Calculated properties

- Mg<sub>5</sub>TiIr<sub>6</sub> in Immm: r2SCAN meta-GGA field gradient Vzz (Ti) 0.48 ×10²¹ V/m², field gradient's asymmetry (Ti) 0.64, quadrupole coupling size (Ti) 2.84 MHz, highest NQR line (Ti) 0.582 MHz
- Ba<sub>2</sub>RhCuZn<sub>6</sub> in Fm-3m: r2SCAN meta-GGA volume 22 Å³ per atom
- Sr<sub>2</sub>MnSnO<sub>6</sub> in P4/mmm: r2SCAN+U volume 12 Å³ per atom
- Sc<sub>2</sub>SnC in R-3m: r2SCAN meta-GGA states at Fermi level with spin-orbit coupling 0.38 per eV per atom
- Mg<sub>3</sub>TiAu<sub>4</sub> in Pmmm: r2SCAN meta-GGA shear modulus 38.0 GPa, Young's modulus 101 GPa, Poisson ratio 0.34, density 10.9 g/cm³, hydrostatic bulk modulus 103 GPa, universal anisotropy index 1.4
- Ti<sub>4</sub>ZnN<sub>2</sub> in Cmcm: r2SCAN meta-GGA interband ε2 (0.5 eV) 50, interband ε2 (0.75 eV) 40, interband ε2 (1 eV) 33, interband ε2 (1.25 eV) 28, interband ε2 (1.5 eV) 22, interband ε2 (2 eV) 21
- Ba<sub>2</sub>CuO<sub>2</sub>F<sub>2</sub> in I4/mmm: r2SCAN meta-GGA gap slope with pressure 4.6 meV/GPa, calculated gap slope with log volume -0.40 eV, calculated least direct gap slope with log volume -0.58 eV, log moment slope with log volume 0.14, hydrostatic bulk modulus 87.4 GPa
- C<sub>16</sub>H<sub>12</sub>B<sub>2</sub>Mn<sub>2</sub>O<sub>6</sub> in P2<sub>1</sub>/c: r2SCAN+rVV10 shifted to the HSE06 gap refractive index at 589 nm (along c) 1.86, refractive index at 589 nm (perpendicular to the bc plane) 1.92, refractive index at 589 nm (along b) 1.96